DFT results

* AlCu₂InO₄ (P3̄m1, No. 164): MACE-MPA-0 (machine-learned potential) volume 12.3 Å3/atom
* LiB₂C₄ (Cmmm, No. 65), neutral C antisite on the B site (C_B), 28-atom host supercell: SCAN N(E) within ~0.4 eV of E_F 0.125 states/eV per atom
* WTaSTe₃ (Pm, No. 6): DFT (PBEsol) volume 23.8 Å3/atom
* corundum-type In₂O₃(0001) surface (R3̄c, No. 167), film 9.7 angstroms in thickness: SevenNet-l3i5+D3(BJ) (machine-learned potential) surface energy 1.30 J m-2